Computed values

Within r2SCAN+rVV10, a top Zn atom (originally bonded to 4 Cl) carrying 1 I (the surface has 1 Cl fewer) on ZnCl2(100) (δ polymorph) (lateral cell area of 1.82 nm²) is found to have a Bader net atomic charge (NAC) of Zn of 1.09 e, a displacement of the Zn atom away from the surface of 0.08 Å, a bond length from the Zn atom to its nearest bonded surface atom of 2.27 Å and a number of remaining Zn–surface bonds of 3.
Zn replacing Ga in luzonite-type Ga0.75Al0.25As (ordered alloy) was studied in r²SCAN, where its Bader charge on Zn for defect charge state q = -1 equals 0.58 e.